{"formula": "Hf1 S1 Se1", "sg": "P21/m", "case": "isolated sheet, 1 layer", "xc": "rSCAN", "conduction band minimum below the vacuum level [eV]": 5.02}
{"formula": "Ti1 W2", "sg": "P-3m1", "xc": "LDA", "average DOS within approximately ±0.2 eV of the Fermi level [states/eV per atom]": 1.041, "Fermi-surface average of vF [10⁵ m/s]": 3.811}
{"formula": "Na3AgIn2", "sg": "Fd-3m", "case": "neutral Ag vacancy, 24-atom cell, from the pure elements", "xc": "LAK", "remark": "doubtful: it includes the strain energy of another functional's geometry", "E_form [eV]": 0.40}
{"formula": "Al1 In1 O3", "sg": "P63/mmc", "case": "P at the O position (P_O) (4-fold site), 1 in 18", "xc": "PBE+D3(BJ)", "remark": "doubtful: it includes the strain energy of another functional's geometry", "ΔE_sub [eV]": 7.05}
{"formula": "Al1 In1 N2(110) slab", "sg": "P4/mmm", "case": "6.6 Å film", "xc": "revTPSS", "remark": "doubtful: it includes the strain energy of another functional's geometry", "surface formation energy [J/m²]": 0.73}
{"formula": "Ta3B2", "sg": "P4/mbm", "case": "neutral Ta vacancy (12-fold site), 30-atom cell", "xc": "PBE", "average DOS within approximately ±0.4 eV of the Fermi level [states/eV per atom]": 0.343}
{"formula": "TiNb3Al2C2", "sg": "P3m1", "case": "N substituting for C (next to 6 Nb), 1 in 8", "xc": "LDA", "remark": "doubtful", "ΔE_sub [eV]": -1.56}
{"formula": "C5 Ge1 Pb1 Si3", "sg": "R3m", "xc": "PBEsol", "remark": "doubtful: the gap is so narrow that the bands may be crossed or inverted", "calculated VBM–CBM gap [eV]": 0.10}
{"formula": "rutile titanium dioxide(100) slab", "sg": "P42/mnm", "case": "4.6 Å film", "xc": "PBEsol", "conduction band minimum below the vacuum level [eV]": 4.75, "experiment": "TiO2 (rutile, P42/mnm): electron affinity = 4 eV (single crystal, derived from Au barrier height, assuming effective mass 9 m0, Au Schottky barrier)"}
{"formula": "potassium chloride (KCl)", "case": "thin film exposing the (110) face, about 9 Å thick, with Na for the outermost K", "xc": "HSE06@PBE", "valence band maximum below the vacuum level [eV]": 7.37}
{"formula": "Si7C", "sg": "R3", "case": "Al substituting for C, 1 in 4", "xc": "PET-OMat-S (machine-learned potential)", "ΔE_sub [eV]": -0.54}
{"formula": "GaAl2Sb3", "sg": "P3m1", "case": "(11-20) surface, 6.5 Å film", "xc": "PBEsol", "average nearest-neighbor distance ⟨dNN⟩ [Å]": 2.659, "vertical distance between the film's topmost and bottommost nuclei [Å]": 4.899, "minimum distance between any two atoms [Å]": 2.639}
{"formula": "ScAlO3", "sg": "R3c", "case": "Zr substituting for Sc, 25% Zr", "xc": "PBEsol", "calculated width of the largest electronic gap close to EF [eV]": 4.662, "calculated gap between the highest occupied and lowest unoccupied levels [eV]": 0.000}
{"formula": "C3 Ge1 Si4", "sg": "P-43m", "case": "neutral Si vacancy (V_Si), 32-atom cell, from the pure elements", "xc": "PBE", "remark": "doubtful", "E_form [eV]": 1.34}
{"formula": "KScO2", "sg": "R-3m", "case": "(11-20) surface, 9.6 Å film", "xc": "LDA", "surface formation energy [J/m²]": 1.28}
{"formula": "Hf1 S6 Ti1 Zr1", "sg": "R3", "case": "isolated sheet, 2 layers", "xc": "r2SCAN+D3(BJ)", "direction-averaged hole mass mh (harmonic mean) [m_e]": 0.247}
{"formula": "Be3Te2S", "sg": "Cc", "xc": "PBEsol", "highest phonon frequency at q = 0 for the cell used in the calculation [cm^-1]": 552.4, "mixing energy relative to BeS and BeTe in the F-43m structure [meV atom⁻¹]": 52.73}
{"formula": "Al6SbAs5", "sg": "P31m", "xc": "HSE06@PBE", "calculated VBM–CBM gap [eV]": 2.05}
{"formula": "Al1 Ga1 In2 N4", "sg": "I-4", "case": "neutral interstitial Ga (Ga_i), 32-atom cell, from the pure elements", "xc": "PBEsol", "remark": "doubtful: it includes the strain energy of another functional's geometry", "E_form [eV]": 5.96}
{"formula": "bcc strontium(311) slab", "case": "5.1 Å film", "xc": "AM05", "remark": "doubtful: it includes the strain energy of another functional's geometry", "surface formation energy [J/m²]": 0.64}
{"formula": "In4 S1 Se2 Te1", "sg": "P3m1", "case": "Zn at the In position (Zn_In) (site 1 of 4), 1 in 16", "xc": "LDA", "calculated width of the largest electronic gap close to EF [eV]": 0.222, "calculated gap between the highest occupied and lowest unoccupied levels [eV]": 0.000}
{"formula": "GaAl", "sg": "C2/m", "case": "(100) surface, 4.7 Å film", "xc": "r2SCAN", "work function φ [eV]": 4.31}
{"formula": "low cristobalite (silica)", "case": "(100) surface plane, 10.2 Å film", "xc": "PBE", "surface formation energy [J/m²]": 1.89, "experiment": "SiO2 (amorphous): mean surface energy = 0.259 J/m² (296 K, heat of solution)"}
{"formula": "Ba2 Cu1 Hg1 O4", "sg": "P4/mmm", "case": "Bi at the Hg position (Bi_Hg), 1 in 4", "xc": "LDA", "cell parameter a [Å]": 3.801, "length of lattice vector c [Å]": 9.371, "mean dopant-site bond length (CN = 2) [Å]": 2.066, "change in cell volume per atom [%]": -0.580}